Computed values

[TASK] interstitial O near the interface of SiO2 on the polar faces of 4H-SiC (model 3), 1.0 Å into the amorphous SiO2 from interface 1, the Si face, (0001), of 4H-SiC against SiO2, bonded to 2 Si at charge 0, bonded to 2 Si at charge -2 (remark: one site in one model; a metastable level in HSE06; its rebonding leaves an atom further out short of a bond; the defect moves or rebonds away from this site; the same calculation in HSE06 missed its lab check): E(-1/-2) − E_V in terms of the 4H-SiC valence band edge = 2.72 eV